MACE-MPA-0 (machine-learned potential) predicts that Sc₂Zn in I4/mmm has a VRH shear modulus G of 29.31 GPa, a VRH Young's modulus of 73.75 GPa, a c11 of 77.18 GPa, a c12 of 30.28 GPa, a c13 of 44.58 GPa and a c33 of 63.70 GPa.
r2SCAN+D3(BJ) predicts that In4Te2SeS in R3m (+1.5% biaxial strain in the (0001) plane) has a calculated min. direct gap of 0.395 eV.
DFT (r2SCAN) predicts that RuPtNi₄Si₆ in Pmm2 has an electronic density of states near the Fermi level (within about 0.4 eV) of 0.229 states/eV per atom.
DFT (r2SCAN) predicts that ZrCrSb in Pnma (uniaxial [010] strain of +0.8%) has a largest single-site spin moment (m_max) of 3.448 μ_B, a strain energy per atom of 0.451 meV/atom and an applied uniaxial stress (σ > 0 for tension) of 0.915 GPa.
PET-OMAD-S (machine-learned potential) predicts that Sc₃Pd₂Al₄ in P6̄ (using the Sc₃Pd₂In₄ cell parameters) has a c44 of 53.72 GPa, a ν (Hill average) of 0.240, a longitudinal wave velocity of the polycrystalline aggregate of 4.887 km s⁻¹, a polycrystalline transverse sound velocity of 2.859 km s⁻¹ and a Debye temperature derived from elastic moduli of 348.1 K.
DFT (r2SCAN) gives V2MoO6 in P-31m (+3.6% biaxial strain in the (0001) plane, other dimensions held) a nearest-neighbor distance averaged over all atoms of 2.003 Å, a shortest Mo nearest-neighbour distance of 2.011 Å and a longest Mo–neighbour distance in the first coordination sphere of 2.011 Å.
DFT (r2SCAN) gives Cr8Ru in I4/mmm (+1.5% biaxial strain in the (001) plane) an electronic density of states near the Fermi level (within about 0.2 eV) of 0.905 states/eV per atom, a strain energy per atom of 9.425 meV/atom and a ⟨σ∥⟩ (tension positive) of 8.256 GPa.
MS-B86bl gives Nb₃CrC₂N₂ in P3m1 (using the Nb₃MoC₂N₂ cell parameters) an electronic density of states near the Fermi level (within about 0.2 eV) of 0.588 states/eV per atom.